Computed values

Compound	Symmetry	Method	Remark	Pugh's ratio B/G	Longitudinal sound velocity [km/s]	Transverse acoustic velocity [km/s]	Mean sound speed [km/s]	θ_Debye [K]	κ_min [W/(m K)]
La3Ga4Sn2	C2/m	r²SCAN	metallic, and in good metals electrons carry most of the heat	1.36	4.37	2.67	2.94	296	0.62
orthorhombic TiRhAu	Imm2	r²SCAN	metallic, and in good metals electrons carry most of the heat	3.43	4.53	2.08	2.34	278	0.77
rhombohedral Ta3V8Pt	R3m	r²SCAN	metallic, and in good metals electrons carry most of the heat	2.56	5.44	2.76	3.09	377	1.0
monoclinic C12H10Br2FeN2O6	P21/c	r2SCAN+rVV10	-	2.11	4.25	2.29	2.55	347	1.0